{"compound": "In2CO", "space_group": "P-6m2", "method": "SevenNet-l3i5 (machine-learned potential)", "B_0 [GPa]": 112}
{"compound": "ScIn3Ga2N6", "space_group": "Cm", "method": "SCAN", "calculated minimum direct band gap [eV]": 1.119}